Ge$_3$Hf$_3$N$_8$ [#146]
functional: PBEsol
remark: doubtful
hole mass (harmonic mean over directions): 1.574 m_e